Computed values

crystal & symmetry & functional & mean interband ε2 from 800 to 2500 nm \\
\hline
Zr4Ir2In5 & P2/m & r²SCAN & 39 \\
Pt$_{2}$AgZn$_{2}$ & P4/mbm, no. 127 & r²SCAN & 29 \\
Ta$_{2}$WRh$_{9}$ & P4/mmm, no. 123 & r²SCAN & 34 \\
Ta$_{2}$Ga & I4/mcm, no. 140 & r²SCAN & 25 \\
HfRuPtGa & I-4m2, no. 119 & r²SCAN & 10 \\
Sn$_{4}$As$_{2}$P & I-42m, no. 121 & r2SCAN+rVV10 & 13 \\
BaIr$_{2}$Si$_{2}$ & I4/mmm, no. 139 & r²SCAN & 17 \\
FeRh$_{2}$Pt & Pmm2, no. 25 & r²SCAN & 75 \\
Pd$_{2}$TiSi & Cmcm, no. 63 & r²SCAN & 31 \\
La2Zn4GaSi3 & P-4m2 & r²SCAN & 35 \\
Zr$_{4}$Cu$_{3}$As$_{8}$ & P-4m2, no. 115 & r²SCAN & 28 \\
Ti$_{4}$RhIr$_{3}$ & I4/mmm, no. 139 & r²SCAN & 17 \\
RhIr$_{5}$B$_{4}$ & C2/m, no. 12 & r²SCAN & 34 \\
Ca3Pt2P3 & Cmcm & r²SCAN & 10 \\
Sc$_{4}$ZnGa$_{3}$ & R-3m, no. 166 & r²SCAN & 18 \\
Zr$_{3}$Se$_{4}$ & P6$_{3}$/m, no. 176 & r2SCAN+rVV10 & 24 \\
ScRuSi$_{2}$ & Pnma, no. 62 & r²SCAN & 21 \\
BaLa$_{4}$Te$_{5}$ & C2/m, no. 12 & r2SCAN+rVV10 & 7.0 \\
Ba$_{2}$MgIn$_{3}$Al$_{4}$ & P-4m2, no. 115 & r²SCAN & 27 \\
Ca$_{2}$Au$_{2}$In & P4/mbm, no. 127 & r²SCAN & 27 \\
SmPdSb & P6$_{3}$/mmc, no. 194 & r²SCAN & 16 \\
SiBiP & Cc, no. 9 & r2SCAN+rVV10 & 1.2 \\
La$_{2}$PdGa$_{3}$ & Fmmm, no. 69 & r²SCAN & 34 \\
Pt$_{12}$In$_{3}$Sn & P4/mmm, no. 123 & r²SCAN & 29 \\
Ag$_{6}$AuSb & P4/mmm, no. 123 & r²SCAN & 44 \\
TaNb$_{4}$Rh$_{5}$ & P4/mmm, no. 123 & r²SCAN & 24 \\
Sc$_{4}$RhGe$_{8}$ & Pmm2, no. 25 & r²SCAN & 47 \\
ScCo$_{2}$Ge$_{2}$ & I4/mmm, no. 139 & r²SCAN & 32 \\
BaZnIn$_{2}$Ge & Imm2, no. 44 & r²SCAN & 26 \\
SrZn2Bi2 & Fmmm & r2SCAN+rVV10 & 12 \\
YScNi2B2C2 & P4mm & r²SCAN & 21 \\
SrPt$_{3}$Au$_{9}$ & C2/m, no. 12 & r²SCAN & 35 \\